DFT results

Compound  Case  Method  Quadrupole coupling eQVzz/h of ⁶⁹Ga [MHz]  Field-gradient asymmetry η  Net spin on the atom (in its Voronoi cell) [electrons]  Net s spin on the atom (in its PAW sphere) [electrons]  Net p spin on the atom (in its PAW sphere) [electrons]  Net d spin on the atom (in its PAW sphere) [electrons]
gallium mononitride (GaN)  (As_N + Sc_Ga) complex, charge +2, spin 1, about Cs symmetry, nucleus: Ga with 4 N at 1.95 to 1.96 Å, 3.51 Å from the atom with the most spin  HSE06  -2.50  0.43  -0.001  -0.001  0.002  0.001